DFT results

According to hybrid DFT (HSE06), a Se-on-Sb substitution (Se_{Sb}) (site 4 of 4) in InGa₅Sb₆ [No. 146] (1 out of 24) (remark: doubtful: it includes the strain energy of another functional's geometry) has a ΔE_sub of 0.32 eV.
According to rev-vdW-DF2, a sheet of ZrTiS₂Se₂ [No. 10] (2 monolayers) has a workfunction of 5.79 eV.
At the PET-OMat-S (machine-learned potential) level, MgSc5Ni6 [Immm] shows an isotropic shear modulus μ (Hill approximation) of 40.65 GPa, an E_Hill of 107.5 GPa, a highest zone-center phonon frequency of the computed cell of 274.9 1/cm, a Poisson's ratio (Hill) of 0.323, a longitudinal wave velocity of the polycrystalline aggregate of 5.393 km/s and a transverse sound velocity v_t of the polycrystalline aggregate of 2.760 km/s.
According to DFT-PBEsol, the (100) surface plane of BaHgAsF [No. 129] (film thickness 6.7 Å) has a valence band maximum below the vacuum level of 3.53 eV.
At the hybrid DFT (HSE06) level, the (0001) surface plane of In₂Te [No. 164] (film thickness 5.5 Å) shows a theoretical lowest direct bandgap of 1.688 eV.
According to DFT (r2SCAN), a N-on-O substitution (N_{O}) (site 4 of 5) in LiHFeAsO₅ [No. 2] (1 out of 20) (remark: not the ground state) has a theoretical largest E_g near the Fermi energy of 0.785 eV and a theoretical energy gap between occupied and unoccupied states of 0.785 eV.
According to r2SCAN+rVV10, a Mn-on-Ge substitution (Mn_{Ge}) (site 1 of 2) in germanium disulfide (GeS₂) [No. 43] (1 out of 12) has a net spin magnetization integrated over the cell of 3 Bohr magnetons and a highest spin moment of any atom of 2.921 Bohr magnetons.
According to DFT (r2SCAN), the (10-10) surface of Ti4In3 [P63/m] (13.8 Å film) has a specific surface energy of 1.81 J/m².
At the r2SCAN0 level, a La-on-Zr substitution (La_{Zr}) in ZrNbO₄F [No. 17] (1 out of 4) (remark: doubtful: the result may have an error that comes from the set-up or the analysis) shows a theoretical largest E_g near the Fermi energy of 4.998 eV.
At the v2-sregTM level, Sc6Te3SeS2 [C2/m] shows a mean density of states in a window of roughly ±0.4 eV centred on E_F of 0.489 states/eV per atom.
At the DFT (r2SCAN) level, Y₂Fe₂CSn₂ [No. 12] shows a mean density of states in a window of roughly ±0.4 eV centred on E_F of 0.553 states/eV per atom.
According to hybrid DFT (HSE06), P substituting for Te in La5InTe4 [I4/m] (1 in 16) has a mean density of states in a window of roughly ±0.4 eV centred on E_F of 0.351 states/eV per atom.